compound  space group  case  functional  remark  calculated largest spacing between adjacent energy levels near the Fermi level [eV]  calculated occupied-unoccupied gap [eV]
BaMnZnF6  P312  neutral Xe interstitial, 27-atom cell  GW (G₀W₀@r2SCAN)  -  6.018  6.018
CsVS2O8  P-3  neutral Li interstitial, 36-atom cell  r2SCAN+D3(BJ)  -  2.209  0.000
Hf<sub>3</sub>ZrS<sub>6</sub>Se<sub>2</sub>  Pm  neutral Zr<sub>Hf</sub> defect (site 1 of 3), periodic cell with 24 atoms  MGGAC  -  1.318  1.318
scheelite-type strontium tungstate  -  Hf<sub>W</sub> defect, dopant: Hf, 25%  GW (G₀W₀@r2SCAN)  doubtful: the cells may differ in a second way, such as a distortion that only some of them made, so their differences needn't come from the stated change  3.804  1.648